[vdW-DF2] Sr2PdGa3 (space group P-6m2): energy of formation = -0.6 eV/atom